Simulation summary

At the rev-vdW-DF2 level, the reaction Mo(cyclo[C(CHCH3)CHCHCHCH])(EtCp)* → Mo(EtCp)* + cyclo[C(CHCH3)CHCHCHCH]* on Mo(110) shows a d_TS(Mo-C), breaking bond of 3.19 Å, a ν‡ (magnitude of the imaginary frequency, fixed slab) of 154 cm-1, a net Bader charge of the adsorbate at the transition state of -1.17 e and an E_ZPE(TS) − E_ZPE(IS) of -0.04 eV. According to rev-vdW-DF2, the reaction Mo(NH3)(Cp)* → Mo(NH3)* + (Cp)* on Mo/N-terminated β-Mo2N(001) (remark: DFT didn't follow the whole path) has a d_TS(Mo-C), breaking bond of 3.54 Å, a ν‡ (magnitude of the imaginary frequency, fixed slab) of 10 cm-1, a net Bader charge of the adsorbate at the transition state of -0.55 e and an E_ZPE(TS) − E_ZPE(IS) of -0.10 eV.